B8 Ba23 Ge1 O24 Sb8 [P3m1, #156] was studied in DFT (r2SCAN), where its density equals 4.88 g/cm³, its E$_{compound}$ − E$_{competing}$ phases equals 26 meV atom⁻¹ and its cohesive energy per atom equals 5.43 eV per atom.
Within r²SCAN+rVV10, Si6Se [I-4m2] is found to have a density of 2.78 g/cm³, an E$_{compound}$ − E$_{competing}$ phases of 35 meV atom⁻¹ and a cohesive energy per atom of 4.59 eV per atom.
As1 Cu1 S2 [Pnma, #62] was studied in r²SCAN+rVV10, where its density equals 4.45 g/cm³, its E$_{compound}$ − E$_{competing}$ phases equals 46 meV atom⁻¹ and its cohesive energy per atom equals 3.56 eV per atom.
Within DFT (r2SCAN), Ti2HgN [Cmcm] is found to have a density of 9.14 g/cm³, an E$_{compound}$ − E$_{competing}$ phases of 51 meV atom⁻¹, a cohesive energy per atom of 4.74 eV per atom and a Fermi-level density of states of 0.78 per eV per atom.
Within r²SCAN+rVV10, Cs1 La1 S2 [P6$_{3}$/mmc, #194] is found to have a density of 4.33 g/cm³ and a cohesive energy per atom of 4.99 eV per atom.
Within DFT (r2SCAN), NaSr$_{4}$YAlCm(BO$_{3}$)$_{6}$ [P1, #1] is found to have a density of 4.76 g/cm³, an E$_{compound}$ − E$_{competing}$ phases of 12 meV atom⁻¹ and a cohesive energy per atom of 6.45 eV per atom.
Within DFT (r2SCAN), Ta3Pt3WSe6S8 [P-3] is found to have a density of 7.22 g/cm³, an E$_{compound}$ − E$_{competing}$ phases of 76 meV atom⁻¹, a cohesive energy per atom of 4.92 eV per atom and a Fermi-level density of states of 0.33 per eV per atom.
Al1 Ba1 La1 O6 Ti1 [R3, #146] was studied in DFT (r2SCAN), where its density equals 6.28 g/cm³ and its cohesive energy per atom equals 6.58 eV per atom.
Hg2 Ni1 S1 [R3m, #160] was studied in DFT (r2SCAN), where its density equals 9.78 g/cm³, its E$_{compound}$ − E$_{competing}$ phases equals 134 meV atom⁻¹, its cohesive energy per atom equals 2.24 eV per atom and its Fermi-level density of states equals 0.31 per eV per atom.
Ca3 Li1 Mg3 S7 Se1 Y1 [R3m, #160] was studied in DFT (PBEsol), where its density equals 3.05 g/cm³ and its E$_{compound}$ − E$_{competing}$ phases equals 29 meV atom⁻¹.
Within DFT (r2SCAN), Rh1 Se4 Ti2 [C2/m, #12] is found to have a density of 6.40 g/cm³, an E$_{compound}$ − E$_{competing}$ phases of 44 meV atom⁻¹, a cohesive energy per atom of 4.64 eV per atom and a Fermi-level density of states of 0.53 per eV per atom.
La1 S3 Sc1 [Pnma, #62] was studied in DFT (r2SCAN), where its density equals 4.29 g/cm³, its E$_{compound}$ − E$_{competing}$ phases equals 33 meV atom⁻¹ and its cohesive energy per atom equals 5.71 eV per atom.